Relaxed structures from a DFT study of Hf on Y's site next to a vacancy of O in Y2O3 (Ia-3)

They can include metastable forms and reference structures, such as a clean host or a free molecule. Learned potentials proposed many of the starting structures, and made any amorphous part.

A periodic cell (HfO95Y63, charge +1), relaxed in HSE06:
159
Lattice="0 -10.5872 -10.5872 10.5872 0 10.5872 -10.5872 -10.5872 0" pbc="T T T"
O -1.6 -11.856 -9.427
O -4.141 -14.296 -9.319
O -6.58 -17.058 -8.991
Y -7.982 -18.504 -7.964
Y -4.959 -15.886 -7.931
Y -2.652 -13.237 -7.941
Y -0.345 -10.589 -7.941
O -6.568 -14.722 -6.902
O -4.023 -11.746 -6.899
O 1.305 -9.426 -6.896
O -1.156 -12.194 -6.568
O -4.135 -17.464 -6.536
O -8.982 -17.152 -6.461
O -3.691 -14.61 -6.454
O -1.591 -9.318 -6.452
Y -5.294 -13.232 -5.64
Y -0.002 -7.938 -5.634
Y -2.64 -16.218 -5.29
Y -7.938 -15.535 -5.294
Y -2.646 -10.934 -5.295
Y 2.632 -10.266 -5.286
Y -0.003 -13.238 -4.952
Y -5.249 -18.514 -4.927
O 1.629 -11.869 -4.16
O -3.67 -19.893 -4.111
O -6.885 -17.154 -4.139
O -1.597 -14.608 -4.138
O -3.688 -9.318 -4.126
O -1.155 -17.481 -4.021
O -6.455 -14.275 -4.021
O -4.134 -12.19 -4.024
O 1.162 -8.996 -4.029
O -1.162 -6.9 -4.022
O -4.017 -17.039 -3.679
O -9.32 -14.719 -3.688
O 1.276 -14.724 -3.695
O -1.26 -11.748 -3.695
O 4.031 -9.425 -3.748
Y -2.64 -13.235 -2.654
Y 5.642 -10.583 -2.651
Y 2.646 -7.94 -2.654
Y -2.636 -18.524 -2.633
Y -5.643 -15.88 -2.645
Y -0.34 -15.879 -2.646
Y -7.943 -13.236 -2.647
Y 2.652 -13.239 -2.644
Y -4.947 -10.588 -2.646
Y 0.345 -10.588 -2.644
Y -2.65 -7.941 -2.64
Y -0.348 -5.294 -2.646
O -1.258 -20.013 -1.594
O 1.275 -17.04 -1.602
O -4.025 -14.717 -1.605
O -6.562 -11.746 -1.578
O 4.025 -11.741 -1.614
O -1.273 -9.442 -1.599
O 1.267 -6.461 -1.609
O -1.158 -14.277 -1.272
O -9.423 -12.185 -1.261
O 1.161 -12.194 -1.28
O 6.451 -8.983 -1.268
O 4.131 -6.902 -1.272
O -1.167 -3.69 -1.269
O -1.597 -17.148 -1.151
O 3.692 -14.612 -1.165
O -3.683 -11.864 -1.167
O 6.897 -11.855 -1.17
O 1.603 -9.318 -1.163
O -4.137 -8.991 -1.238
O -1.606 -6.569 -1.155
O -6.895 -14.607 -1.148
Y -5.274 -13.24 -0.358
Y -0.003 -18.527 -0.346
Y 5.297 -13.233 -0.348
Y -0.008 -7.946 -0.34
Y 2.645 -16.218 -0.008
Y -2.646 -15.537 -0.004
Y -7.945 -10.935 0.001
Y 2.649 -10.931 -0.001
Y -2.649 -10.258 -0.005
Y 7.939 -10.24 0.003
Y 2.645 -5.648 -0.003
Y -2.653 -4.961 0.003
Y 0.004 -13.233 0.339
Y 5.293 -7.941 0.349
Y -0.009 -2.651 0.343
Y -5.308 -7.954 0.37
O 1.6 -14.612 1.157
O -1.603 -11.86 1.152
O 3.687 -9.316 1.16
O -3.705 -6.612 1.169
O 6.898 -6.56 1.163
O 1.611 -4.02 1.159
O 1.159 -17.489 1.273
O -4.144 -14.278 1.266
O 4.135 -12.192 1.266
O -6.374 -12.118 1.323
O -6.842 -9.402 1.305
O -1.207 -8.986 1.278
O 9.434 -8.981 1.276
O 1.152 -6.902 1.27
O -1.279 -14.715 1.606
O 1.265 -11.742 1.601
O 6.565 -9.426 1.608
O 4.02 -6.448 1.61
O -1.273 -4.141 1.602
O 1.282 -1.162 1.602
O -4.111 -9.552 1.666
Y -2.649 -13.237 2.621
Y 2.646 -13.229 2.646
Hf -5.606 -10.649 2.596
Y -0.353 -10.587 2.647
Y 4.946 -10.586 2.648
Y 2.645 -7.944 2.649
Y 7.941 -7.938 2.649
Y 0.339 -5.303 2.643
Y 5.636 -5.294 2.645
Y 2.632 -2.654 2.639
Y 0.338 -15.868 2.651
Y -2.677 -7.963 2.69
O -4.107 -11.684 3.587
O 1.264 -9.43 3.692
O -1.284 -6.47 3.682
O 9.317 -6.447 3.694
O 4.02 -4.106 3.685
O 1.151 -14.271 4.023
O -1.201 -12.188 4.02
O 4.133 -8.98 4.027
O 6.451 -6.886 4.027
O 1.169 -3.677 4.013
O 3.745 -1.174 4.02
O 3.687 -11.856 4.135
O -1.606 -9.322 4.144
O 1.599 -6.559 4.136
O 6.89 -3.991 4.138
Y 5.285 -2.639 4.933
Y 0.001 -7.942 4.953
Y -2.665 -10.917 5.289
Y 2.647 -10.242 5.295
Y 7.938 -5.633 5.297
Y 2.647 -4.949 5.293
Y -0.008 -13.229 5.637
Y 5.296 -7.941 5.641
O 1.6 -11.857 6.457
O 3.691 -6.56 6.457
O 8.982 -4.02 6.452
O 4.142 -3.677 6.549
O 6.451 -1.594 6.531
O 1.159 -8.982 6.576
O -1.279 -11.729 6.89
O 4.025 -9.431 6.903
O 6.565 -6.454 6.903
Y 0.345 -10.588 7.941
Y 2.652 -7.939 7.94
Y 4.951 -5.296 7.94
Y 7.938 -2.647 7.936
O 6.564 -4.135 8.981
O 4.142 -6.912 9.333
O 1.635 -9.312 9.462

A periodic cell (HfO95Y63, net moment 1 μB), relaxed in HSE06:
159
Lattice="0 -10.5872 -10.5872 10.5872 0 10.5872 -10.5872 -10.5872 0" pbc="T T T"
O -1.603 -11.856 -9.424
O -4.15 -14.304 -9.312
O -6.573 -17.042 -9.056
Y -7.912 -18.451 -7.891
Y -4.993 -15.935 -7.886
Y -2.663 -13.247 -7.941
Y -0.335 -10.581 -7.938
O -6.565 -14.672 -6.92
O -4.023 -11.744 -6.9
O 1.318 -9.413 -6.889
O -1.155 -12.194 -6.569
O -4.051 -17.466 -6.535
O -1.596 -9.323 -6.455
O -9.08 -17.125 -6.447
O -3.694 -14.61 -6.443
Y -5.299 -13.231 -5.642
Y -0.008 -7.939 -5.63
Y -2.631 -16.222 -5.29
Y -7.899 -15.587 -5.33
Y -2.645 -10.937 -5.297
Y 2.655 -10.26 -5.3
Y -5.304 -18.48 -4.992
Y 0.002 -13.234 -4.952
O 1.634 -11.864 -4.165
O -3.659 -19.893 -4.102
O -1.588 -14.603 -4.134
O -3.687 -9.319 -4.129
O -1.15 -17.481 -4.018
O -6.911 -17.132 -4.046
O -6.446 -14.275 -4.024
O -4.131 -12.187 -4.023
O 1.16 -8.994 -4.023
O -1.17 -6.899 -4.018
O -4.024 -17.028 -3.689
O -9.316 -14.728 -3.693
O 1.278 -14.722 -3.692
O -1.258 -11.746 -3.696
O 4.029 -9.41 -3.747
Y -7.945 -13.248 -2.656
Y -2.641 -13.237 -2.655
Y 0.35 -10.584 -2.65
Y 5.643 -10.566 -2.666
Y -2.65 -18.522 -2.645
Y -5.645 -15.885 -2.637
Y -0.34 -15.881 -2.645
Y 2.657 -13.233 -2.649
Y -4.946 -10.591 -2.646
Y -2.651 -7.94 -2.639
Y 2.647 -7.939 -2.645
Y -0.344 -5.292 -2.647
O -1.258 -20.01 -1.59
O 1.273 -17.045 -1.61
O -4.021 -14.711 -1.598
O -6.562 -11.743 -1.578
O 4.026 -11.736 -1.619
O -1.274 -9.442 -1.604
O 1.26 -6.46 -1.594
O -1.157 -14.275 -1.274
O -9.423 -12.186 -1.259
O 1.164 -12.196 -1.285
O 6.45 -8.98 -1.263
O -1.17 -3.691 -1.267
O 3.693 -14.608 -1.171
O -3.681 -11.864 -1.168
O 6.898 -11.853 -1.172
O 1.595 -9.322 -1.153
O -4.135 -8.995 -1.244
O 4.13 -6.904 -1.244
O -1.612 -6.571 -1.152
O -1.595 -17.146 -1.148
O -6.897 -14.606 -1.143
Y -5.28 -13.235 -0.352
Y 0.006 -18.523 -0.331
Y 5.299 -13.236 -0.343
Y -0.01 -7.946 -0.338
Y 2.638 -16.216 -0.011
Y -2.647 -15.538 -0.005
Y -7.94 -10.93 0.015
Y 2.65 -10.931 -0.004
Y -2.646 -10.261 -0.005
Y 7.94 -10.24 0.001
Y 2.644 -5.648 0.002
Y -2.666 -4.966 0.015
Y 0.005 -13.232 0.336
Y -0.012 -2.65 0.345
Y -5.309 -7.955 0.362
Y 5.292 -7.942 0.355
O 1.598 -14.6 1.151
O -1.603 -11.863 1.151
O 3.685 -9.316 1.162
O -3.704 -6.623 1.173
O 6.896 -6.562 1.163
O 1.604 -4.022 1.157
O 1.165 -17.466 1.279
O -4.148 -14.282 1.267
O 4.136 -12.184 1.262
O -6.399 -12.137 1.319
O -6.819 -9.399 1.317
O -1.194 -8.997 1.274
O 9.431 -8.981 1.279
O 1.153 -6.905 1.275
O -1.284 -14.713 1.596
O 1.264 -11.734 1.593
O 6.564 -9.431 1.608
O 4.018 -6.45 1.619
O -1.276 -4.143 1.605
O 1.276 -1.164 1.604
O -4.094 -9.557 1.659
Y 0.326 -15.871 2.65
Y -2.647 -13.241 2.622
Y 2.641 -13.224 2.647
Hf -5.577 -10.645 2.597
Y -0.352 -10.593 2.649
Y 4.944 -10.587 2.648
Y 0.342 -5.303 2.646
Y 5.636 -5.296 2.647
Y 2.637 -2.651 2.637
Y -2.671 -7.97 2.695
Y 2.645 -7.945 2.652
Y 7.937 -7.94 2.651
O -4.099 -11.714 3.574
O 1.268 -9.433 3.693
O -1.257 -6.474 3.683
O 9.284 -6.444 3.687
O 4.019 -4.117 3.684
O 1.156 -14.263 4.015
O -1.199 -12.193 4.019
O 4.134 -8.979 4.028
O 6.441 -6.892 4.029
O 1.167 -3.682 4.017
O 3.737 -1.204 4.024
O 3.685 -11.842 4.134
O -1.591 -9.327 4.144
O 1.607 -6.563 4.139
O 6.889 -3.999 4.138
Y 5.282 -2.641 4.929
Y 0.004 -7.944 4.953
Y -2.685 -10.904 5.283
Y 2.646 -10.242 5.298
Y 7.933 -5.635 5.297
Y 2.647 -4.949 5.292
Y 0 -13.238 5.633
Y 5.293 -7.943 5.644
O 1.6 -11.858 6.458
O 3.688 -6.562 6.453
O 8.981 -4.022 6.451
O 4.142 -3.681 6.547
O 6.446 -1.597 6.529
O 1.159 -8.986 6.577
O -1.281 -11.73 6.89
O 4.026 -9.433 6.903
O 6.56 -6.456 6.904
Y 0.341 -10.591 7.945
Y 2.65 -7.942 7.941
Y 4.948 -5.296 7.94
Y 7.938 -2.643 7.933
O 6.563 -4.137 8.981
O 4.144 -6.918 9.313
O 1.636 -9.312 9.464

A periodic cell (HfO95Y63, charge -1), relaxed in HSE06:
159
Lattice="0 -10.5872 -10.5872 10.5872 0 10.5872 -10.5872 -10.5872 0" pbc="T T T"
O -1.624 -11.861 -9.431
O -4.151 -14.29 -9.313
O -6.58 -17.057 -9.01
Y -7.932 -18.535 -7.939
Y -4.967 -15.907 -7.915
Y -2.659 -13.243 -7.942
Y -0.357 -10.588 -7.945
O -6.57 -14.719 -6.902
O -4.023 -11.745 -6.914
O 1.298 -9.434 -6.912
O -1.158 -12.199 -6.576
O -4.102 -17.453 -6.519
O -9.025 -17.134 -6.469
O -1.595 -9.317 -6.454
O -3.693 -14.609 -6.45
Y -5.298 -13.234 -5.646
Y 0.006 -7.936 -5.638
Y -2.636 -16.218 -5.28
Y -7.935 -15.556 -5.298
Y -2.644 -10.937 -5.302
Y 2.672 -10.262 -5.328
Y 0.007 -13.234 -4.953
Y -5.29 -18.48 -4.934
O -1.569 -14.618 -4.156
O 1.64 -11.866 -4.164
O -3.681 -19.883 -4.115
O -6.89 -17.119 -4.076
O -4.13 -12.192 -4.065
O -3.683 -9.315 -4.136
O -1.152 -17.491 -4.014
O -6.451 -14.264 -4.023
O 1.164 -8.994 -4.034
O -1.162 -6.893 -4.027
O -4.011 -17.008 -3.658
O -9.321 -14.721 -3.695
O 1.284 -14.723 -3.683
O -1.249 -11.748 -3.723
O 4.034 -9.423 -3.732
Y -2.636 -13.247 -2.68
Y 2.654 -13.23 -2.65
Y -4.929 -10.589 -2.654
Y 5.643 -10.575 -2.658
Y 2.644 -7.937 -2.651
Y -2.647 -18.519 -2.64
Y -0.334 -15.883 -2.647
Y -5.641 -15.841 -2.601
Y -7.921 -13.243 -2.628
Y 0.337 -10.58 -2.648
Y -2.639 -7.961 -2.623
Y -0.346 -5.296 -2.65
O -1.264 -20.018 -1.599
O 1.277 -17.047 -1.609
O -4.005 -14.689 -1.595
O -6.549 -11.726 -1.588
O 4.031 -11.741 -1.612
O -1.268 -9.434 -1.618
O 1.259 -6.462 -1.604
O -1.142 -14.286 -1.289
O -9.431 -12.191 -1.265
O 1.173 -12.192 -1.285
O -3.602 -11.84 -1.311
O 6.45 -8.982 -1.265
O 4.131 -6.901 -1.254
O -1.17 -3.69 -1.273
O -1.593 -17.156 -1.156
O 3.691 -14.61 -1.161
O 6.899 -11.855 -1.165
O 1.606 -9.321 -1.158
O -4.146 -8.983 -1.237
O -1.613 -6.564 -1.153
O -6.916 -14.601 -1.142
Y 0 -18.526 -0.342
Y 5.296 -13.233 -0.348
Y -5.177 -13.093 -0.264
Y -0.033 -7.971 -0.339
Y 2.641 -16.225 -0.003
Y -2.648 -15.545 -0.005
Y -7.954 -10.953 0.01
Y 2.65 -10.933 -0.005
Y 7.935 -10.239 0
Y 2.644 -5.633 -0.002
Y -2.659 -4.954 0.003
Y -2.773 -10.333 0.098
Y 0.011 -13.238 0.332
Y -0.016 -2.654 0.346
Y -5.294 -7.945 0.378
Y 5.289 -7.941 0.352
O -1.506 -11.849 1.133
O 1.613 -14.611 1.16
O 3.688 -9.321 1.161
O -3.696 -6.566 1.174
O 6.902 -6.592 1.157
O 1.577 -4.031 1.165
O 1.151 -17.476 1.268
O -4.156 -14.378 1.256
O -6.569 -12.228 1.294
O 4.144 -12.193 1.265
O -6.796 -9.436 1.274
O -1.199 -8.988 1.292
O 9.426 -8.982 1.27
O 1.147 -6.914 1.275
O -1.287 -14.699 1.579
O 1.297 -11.738 1.607
O 6.562 -9.436 1.609
O 4.014 -6.459 1.613
O -1.283 -4.145 1.604
O 1.226 -1.165 1.601
O -4.081 -9.361 1.74
Hf -5.437 -10.794 2.373
Y -2.746 -13.14 2.525
Y 0.322 -15.864 2.641
Y 2.646 -13.233 2.645
Y -0.339 -10.589 2.645
Y 4.945 -10.588 2.646
Y 2.643 -7.944 2.645
Y 7.936 -7.938 2.649
Y 0.341 -5.306 2.645
Y 5.629 -5.296 2.65
Y -2.648 -7.932 2.686
Y 2.605 -2.643 2.663
O -4.1 -11.665 3.696
O 1.277 -9.431 3.7
O -1.257 -6.447 3.709
O 9.3 -6.446 3.685
O 4.002 -4.127 3.695
O 1.155 -14.263 4.018
O -1.208 -12.169 4.011
O 4.141 -8.98 4.025
O 6.452 -6.895 4.029
O 1.142 -3.708 4.033
O 3.741 -1.219 4.021
O 3.688 -11.853 4.133
O 1.613 -6.569 4.138
O 6.87 -3.983 4.124
O -1.588 -9.308 4.155
Y 5.275 -2.629 4.938
Y 0.008 -7.942 4.959
Y -2.665 -10.909 5.288
Y 2.651 -10.242 5.298
Y 7.932 -5.617 5.284
Y 2.646 -4.953 5.296
Y -0.013 -13.225 5.621
Y 5.301 -7.938 5.645
O 8.98 -4.015 6.45
O 1.599 -11.855 6.452
O 3.69 -6.564 6.46
O 1.165 -8.983 6.579
O 4.141 -3.685 6.559
O 6.447 -1.598 6.557
O -1.276 -11.734 6.897
O 4.028 -9.425 6.893
O 6.564 -6.448 6.899
Y 0.347 -10.593 7.941
Y 2.66 -7.948 7.949
Y 4.949 -5.297 7.942
Y 7.938 -2.643 7.932
O 6.561 -4.132 8.98
O 4.139 -6.905 9.325
O 1.623 -9.313 9.458

A periodic cell (HfO95Y63, charge +1), relaxed in DD-r2SCAN (26.7% exact exchange):
159
Lattice="0 -10.5661 -10.5661 10.5661 0 10.5661 -10.5661 -10.5661 0" pbc="T T T"
O -1.597 -11.831 -9.408
O -4.132 -14.267 -9.3
O -6.567 -17.025 -8.972
Y -7.965 -18.469 -7.948
Y -4.951 -15.854 -7.916
Y -2.647 -13.21 -7.926
Y -0.342 -10.568 -7.924
O -6.555 -14.693 -6.888
O -4.015 -11.722 -6.886
O 1.301 -9.408 -6.883
O -1.154 -12.17 -6.555
O -4.127 -17.428 -6.524
O -8.963 -17.118 -6.448
O -3.684 -14.58 -6.442
O -1.589 -9.299 -6.438
Y -5.284 -13.205 -5.627
Y -0.002 -7.922 -5.621
Y -2.635 -16.184 -5.279
Y -7.923 -15.505 -5.282
Y -2.641 -10.91 -5.284
Y 2.628 -10.248 -5.276
Y -5.24 -18.479 -4.92
Y -0.003 -13.212 -4.944
O 1.626 -11.846 -4.152
O -3.663 -19.853 -4.103
O -6.871 -17.121 -4.132
O -1.595 -14.579 -4.129
O -3.681 -9.3 -4.118
O -1.153 -17.446 -4.013
O -6.442 -14.246 -4.012
O -4.126 -12.166 -4.015
O 1.161 -8.979 -4.022
O -1.16 -6.887 -4.013
O -4.01 -17.005 -3.672
O -9.302 -14.689 -3.68
O 1.273 -14.695 -3.687
O -1.257 -11.725 -3.688
O 4.023 -9.406 -3.738
Y -2.631 -18.486 -2.628
Y -5.63 -15.848 -2.639
Y -0.338 -15.848 -2.641
Y -7.927 -13.209 -2.641
Y -2.636 -13.209 -2.648
Y 2.646 -13.213 -2.638
Y -4.939 -10.567 -2.641
Y 0.342 -10.567 -2.639
Y 5.629 -10.561 -2.645
Y -2.645 -7.925 -2.635
Y 2.641 -7.925 -2.649
Y -0.346 -5.283 -2.64
O -1.256 -19.972 -1.591
O 1.272 -17.005 -1.599
O -4.017 -14.687 -1.601
O -6.549 -11.721 -1.574
O 4.016 -11.718 -1.611
O -1.271 -9.423 -1.596
O 1.264 -6.448 -1.606
O -1.156 -14.248 -1.269
O -9.404 -12.16 -1.258
O 1.159 -12.17 -1.277
O 6.438 -8.964 -1.265
O 4.123 -6.888 -1.27
O -1.165 -3.682 -1.266
O 3.685 -14.583 -1.162
O -3.676 -11.84 -1.163
O 6.884 -11.83 -1.167
O 1.6 -9.299 -1.161
O -4.13 -8.973 -1.236
O -1.603 -6.556 -1.152
O -1.595 -17.113 -1.149
O -6.882 -14.577 -1.145
Y -5.265 -13.212 -0.354
Y -0.003 -18.489 -0.343
Y 5.287 -13.206 -0.345
Y -0.008 -7.93 -0.338
Y 2.64 -16.184 -0.007
Y -2.641 -15.507 -0.003
Y -7.928 -10.91 0.003
Y 2.644 -10.908 -0.001
Y -2.645 -10.239 -0.004
Y 7.924 -10.221 0.003
Y 2.639 -5.634 -0.003
Y -2.648 -4.953 0.003
Y 0.003 -13.206 0.337
Y 5.282 -7.924 0.347
Y -0.009 -2.645 0.341
Y -5.298 -7.939 0.367
O 1.597 -14.583 1.156
O -1.601 -11.836 1.151
O 3.679 -9.297 1.158
O -3.698 -6.598 1.165
O 6.884 -6.547 1.161
O 1.608 -4.011 1.156
O 1.158 -17.454 1.271
O -4.137 -14.248 1.264
O 4.127 -12.168 1.264
O -6.359 -12.09 1.322
O -6.827 -9.385 1.304
O -1.204 -8.967 1.276
O 9.415 -8.962 1.273
O 1.149 -6.888 1.268
O -1.276 -14.685 1.604
O 1.262 -11.718 1.599
O 6.552 -9.407 1.605
O 4.012 -6.435 1.607
O -1.27 -4.132 1.599
O 1.28 -1.159 1.599
O -4.104 -9.534 1.663
Y 0.336 -15.837 2.646
Y -2.645 -13.209 2.617
Y 2.64 -13.202 2.641
Hf -5.594 -10.624 2.594
Y -0.351 -10.566 2.642
Y 4.938 -10.565 2.643
Y 2.64 -7.927 2.644
Y 7.925 -7.922 2.644
Y 0.337 -5.291 2.639
Y 5.623 -5.283 2.641
Y 2.629 -2.648 2.632
Y -2.673 -7.947 2.683
O -4.1 -11.66 3.579
O 1.261 -9.411 3.685
O -1.281 -6.457 3.673
O 9.298 -6.434 3.687
O 4.012 -4.097 3.677
O 1.149 -14.242 4.016
O -1.199 -12.164 4.013
O 4.125 -8.962 4.019
O 6.439 -6.873 4.02
O 1.168 -3.669 4.005
O 3.738 -1.171 4.01
O 3.679 -11.832 4.127
O -1.605 -9.303 4.135
O 1.595 -6.546 4.128
O 6.876 -3.982 4.131
Y 0 -7.926 4.944
Y 5.274 -2.632 4.925
Y -2.66 -10.893 5.278
Y 2.641 -10.222 5.285
Y 7.922 -5.62 5.286
Y 2.642 -4.94 5.282
Y -0.009 -13.202 5.625
Y 5.285 -7.925 5.629
O 1.597 -11.832 6.445
O 3.684 -6.546 6.444
O 8.964 -4.011 6.44
O 4.133 -3.669 6.536
O 6.437 -1.591 6.518
O 1.157 -8.963 6.563
O -1.277 -11.705 6.877
O 4.017 -9.411 6.89
O 6.552 -6.441 6.89
Y 0.343 -10.566 7.926
Y 2.646 -7.922 7.924
Y 4.943 -5.285 7.925
Y 7.922 -2.641 7.92
O 6.551 -4.127 8.963
O 4.134 -6.899 9.314
O 1.632 -9.293 9.444

A periodic cell (HfO95Y63, net moment 1 μB), relaxed in DD-r2SCAN (26.7% exact exchange):
159
Lattice="0 -10.5661 -10.5661 10.5661 0 10.5661 -10.5661 -10.5661 0" pbc="T T T"
O -1.599 -11.831 -9.405
O -4.14 -14.275 -9.294
O -6.56 -17.006 -9.035
Y -7.901 -18.417 -7.879
Y -4.979 -15.896 -7.879
Y -2.656 -13.218 -7.926
Y -0.332 -10.56 -7.922
O -6.553 -14.652 -6.903
O -4.015 -11.72 -6.887
O 1.314 -9.393 -6.877
O -1.152 -12.17 -6.556
O -4.048 -17.422 -6.525
O -9.062 -17.087 -6.435
O -3.686 -14.578 -6.432
O -1.593 -9.304 -6.442
Y -5.288 -13.205 -5.629
Y -0.007 -7.922 -5.618
Y -2.626 -16.186 -5.281
Y -7.891 -15.553 -5.311
Y -2.639 -10.913 -5.287
Y 2.653 -10.239 -5.289
Y -5.29 -18.456 -4.991
Y 0.003 -13.207 -4.945
O 1.633 -11.838 -4.157
O -3.648 -19.853 -4.087
O -1.585 -14.573 -4.127
O -3.679 -9.3 -4.121
O -1.147 -17.445 -4.011
O -6.896 -17.095 -4.042
O -6.434 -14.244 -4.015
O -4.122 -12.163 -4.016
O 1.159 -8.975 -4.017
O -1.167 -6.885 -4.01
O -4.015 -16.994 -3.684
O -9.297 -14.697 -3.685
O 1.276 -14.691 -3.685
O -1.255 -11.722 -3.689
O 4.021 -9.391 -3.734
Y -2.636 -13.21 -2.65
Y 5.632 -10.544 -2.659
Y -2.644 -18.483 -2.639
Y -5.63 -15.854 -2.634
Y -0.337 -15.848 -2.641
Y -7.928 -13.218 -2.648
Y 2.653 -13.206 -2.645
Y -4.938 -10.57 -2.641
Y 0.349 -10.562 -2.646
Y -2.645 -7.924 -2.634
Y 2.644 -7.922 -2.641
Y -0.342 -5.281 -2.642
O -1.254 -19.968 -1.586
O 1.271 -17.009 -1.608
O -4.012 -14.681 -1.597
O -6.549 -11.718 -1.574
O 4.019 -11.713 -1.615
O -1.27 -9.422 -1.602
O 1.258 -6.446 -1.592
O -1.154 -14.245 -1.272
O -9.402 -12.16 -1.255
O 1.162 -12.171 -1.283
O 6.438 -8.96 -1.258
O -1.168 -3.682 -1.266
O 3.686 -14.578 -1.17
O -3.674 -11.84 -1.165
O 6.885 -11.828 -1.169
O 1.593 -9.302 -1.151
O -4.127 -8.976 -1.242
O 4.122 -6.889 -1.243
O -1.608 -6.556 -1.151
O -1.59 -17.11 -1.146
O -6.883 -14.575 -1.141
Y 0.006 -18.484 -0.33
Y -5.27 -13.208 -0.348
Y 5.289 -13.208 -0.342
Y -0.01 -7.93 -0.335
Y 2.634 -16.181 -0.011
Y -2.642 -15.508 -0.007
Y -7.92 -10.904 0.019
Y 2.645 -10.908 -0.004
Y -2.64 -10.242 -0.006
Y 7.926 -10.219 0.001
Y 2.639 -5.634 0.002
Y -2.658 -4.957 0.013
Y 0.006 -13.205 0.332
Y -0.01 -2.644 0.342
Y -5.3 -7.94 0.36
Y 5.282 -7.926 0.352
O 1.597 -14.571 1.149
O -1.599 -11.84 1.148
O 3.678 -9.298 1.16
O -3.697 -6.609 1.168
O 6.883 -6.549 1.161
O 1.602 -4.013 1.155
O 1.162 -17.43 1.275
O -4.138 -14.255 1.264
O 4.129 -12.161 1.26
O -6.379 -12.109 1.318
O -6.805 -9.38 1.324
O -1.193 -8.977 1.272
O 9.414 -8.961 1.276
O 1.151 -6.891 1.272
O -1.279 -14.685 1.59
O 1.262 -11.711 1.591
O 6.551 -9.411 1.606
O 4.01 -6.437 1.616
O -1.273 -4.134 1.601
O 1.275 -1.16 1.601
O -4.086 -9.542 1.65
Y 0.324 -15.838 2.644
Y -2.639 -13.218 2.617
Y 2.636 -13.199 2.642
Hf -5.557 -10.618 2.604
Y -0.349 -10.571 2.643
Y 4.936 -10.565 2.643
Y 2.64 -7.929 2.646
Y 7.921 -7.924 2.646
Y 0.339 -5.291 2.64
Y 5.624 -5.286 2.641
Y 2.636 -2.643 2.629
Y -2.671 -7.958 2.691
O -4.089 -11.705 3.556
O 1.266 -9.415 3.685
O -1.257 -6.462 3.674
O 9.267 -6.431 3.679
O 4.012 -4.107 3.675
O 1.153 -14.232 4.008
O -1.198 -12.167 4.011
O 4.125 -8.961 4.02
O 6.429 -6.879 4.021
O 1.166 -3.673 4.008
O 3.731 -1.197 4.013
O 3.678 -11.82 4.126
O -1.587 -9.309 4.135
O 1.603 -6.549 4.13
O 6.876 -3.994 4.13
Y 0.003 -7.928 4.945
Y 5.272 -2.635 4.919
Y -2.688 -10.877 5.266
Y 2.641 -10.224 5.287
Y 7.918 -5.622 5.287
Y 2.642 -4.94 5.281
Y -0.002 -13.207 5.621
Y 5.283 -7.927 5.631
O 1.597 -11.833 6.446
O 3.681 -6.548 6.44
O 8.963 -4.013 6.438
O 4.134 -3.673 6.533
O 6.431 -1.594 6.514
O 1.157 -8.967 6.564
O -1.28 -11.703 6.875
O 4.018 -9.414 6.889
O 6.547 -6.443 6.89
Y 0.339 -10.568 7.929
Y 2.644 -7.925 7.924
Y 4.94 -5.285 7.924
Y 7.922 -2.636 7.915
O 6.55 -4.128 8.962
O 4.136 -6.904 9.295
O 1.635 -9.291 9.446
